transition-state theory on rev-vdW-DF2//r2SCAN+rVV10 predicts that the reaction O-H* + Ru(EtCp)2 → O-Ru(EtCp)* + EtCpH (Ru(EtCp)2 = bis(ethylcyclopentadienyl)ruthenium) at a full inhibitor layer of (3-aminopropyl)triethoxysilane (bound by APTES + H* → SiC7H18NO2* + C2H6O; 1.4 per nm²) on amorphous SiO₂ with 4.1 OH/nm² (cell footprint 1.45 nm², gas pressure set to 10 Pa) (remark: not checked against measurements; an unconfirmed saddle; one patch of a glass that a learned potential made; the separated products may be too high; the slab has a lower form; with estimated vibrations) has a log10 of the net rate per site in s⁻¹, ignoring competing reactions (150 °C) of -26.7, a log10 of the net rate per site in s⁻¹, ignoring competing reactions (250 °C) of -22.2 and a log10 of the net rate per site in s⁻¹, ignoring competing reactions (350 °C) of -19.1.
transition-state theory on optB88-vdW//r2SCAN+rVV10 gives the reaction SiH3(NiPr2) → SiH2(NiPr2)* + H* (SiH3(NiPr2) = (diisopropylamino)silane) at a full inhibitor layer of butanethiol (bound by BuSH → C4H9S* + ½ H2; 5.7 per nm²) on bare Ru(0001) slab (cell footprint 1.57 nm², gas pressure set to 10 Pa) (remark: not checked against measurements; from a constrained structure, not a true saddle; the final products' energy is unknown; with estimated vibrations) a log10 of the net rate per site in s⁻¹, ignoring competing reactions (150 °C) of -57.7, a log10 of the net rate per site in s⁻¹, ignoring competing reactions (250 °C) of -46.9 and a log10 of the net rate per site in s⁻¹, ignoring competing reactions (350 °C) of -39.5.
transition-state theory on rev-vdW-DF2//r2SCAN+rVV10 gives the reaction N-H* + Mo(C6H6)2 → N-Mo(C6H6)(C6H6·H)* on β-Si₃N₄(0001) with 6.0 OH/nm² and 6.0 NH/nm² (cell footprint 1.50 nm², gas pressure set to 10 Pa) (remark: this method missed its lab check on sticking probabilities; a higher saddle may lie on the way; a lower path may exist; a structure isn't fully relaxed; from a constrained structure, not a true saddle; its electronic state is in doubt; the path runs on past a lower product; the path was followed in a higher electronic state; the product can fall back, so it assumes a further step that takes 1 s; the saddle may be that of another motion; the slab has a lower form; with estimated vibrations) a log10 of the net rate per site in s⁻¹, ignoring competing reactions (150 °C) of -39.1, a log10 of the net rate per site in s⁻¹, ignoring competing reactions (250 °C) of -34.2, a log10 of the net rate per site in s⁻¹, ignoring competing reactions (350 °C) of -30.9 and a log10 of the net rate per site in s⁻¹, ignoring competing reactions (450 °C) of -28.5.
transition-state theory on optB88-vdW//r2SCAN+rVV10 gives the reaction Hf(NMe2)4 → HfC8H24N4(H)* (in which the surface's O-H bond parts, with what it took from the surface in brackets; Hf(NMe2)4 = tetrakis(dimethylamido)hafnium) at a full inhibitor layer of hexamethyldisilazane (bound by SiMe3(NHSiMe3) + H* → SiC3H9* + SiC3H11N; 2.5 per nm²) on amorphous HfO₂ with 6.7 OH/nm² (cell footprint 1.19 nm², gas pressure set to 10 Pa) (remark: not checked against measurements; a product has no bond to the surface, and might desorb; one patch of a glass that a learned potential made; the product can fall back, so it assumes a further step that takes 1 s; with estimated vibrations) a log10 of the net rate per site in s⁻¹, ignoring competing reactions (150 °C) of -10.8, a log10 of the net rate per site in s⁻¹, ignoring competing reactions (250 °C) of -12.7 and a log10 of the net rate per site in s⁻¹, ignoring competing reactions (350 °C) of -14.0.